Ca7Mg(O2)8 [P1, no. 1]
functional: r2SCAN0
theoretical energy band gap: 6.58 eV

Lu24Cu7VO48 [P1, no. 1]
functional: r2SCAN+U
theoretical energy band gap: 0.54 eV